Simulation summary

ordered Ta0.5Nb0.5Mo in Pmmm, #47, -2% biaxial strain in the (010) plane
functional: SOGGA
cell volume per atom: 15.9 A^3/atom

NbAlMg2O6 in Fm-3m, #225
functional: BEEF-vdW
electron effective mass m*: 0.32 mₑ

BiNa2Rb in Pmmn, #59
functional: MACE-MPA-0 (machine-learned potential)
K_0: 13 GPa

Na2AgAsS4 in Pmn2_1, #31
functional: r²SCAN
unit-cell edge length a: 7.868 Å
b-axis lattice constant: 7.424 Å
c lattice constant: 6.796 Å
mass density: 2.987 g/cm³
average nearest-neighbour interatomic distance: 2.354 Å

Hf7Ta in I4/mmm, #139
functional: PBEsol
mass density: 14.22 g/cm³
average nearest-neighbour interatomic distance: 2.984 Å
unit-cell edge length a: 5.155 Å
c lattice constant: 12.57 Å
average distance from the Hf site to its 8 nearest neighbors: 3.015 Å

In2Si2S5O in Cm, #8
functional: PBEsol
hole effective mass (harmonic mean over directions): 0.755 mₑ
G_VRH: 32.56 GPa
modulus of elasticity (Hill average): 83.49 GPa
ν_H: 0.282
isotropic aggregate V_P: 5.299 km s⁻¹

SnPt5P in P4/mmm, #123
functional: HSE06
remark: doubtful: it includes the strain energy of another functional's geometry
ΔH_f: -0.56 eV per atom

C7H3IN4 in P2_1, #4, at 1.5 GPa
functional: BEEF-vdW
calculated band gap: 2.44 eV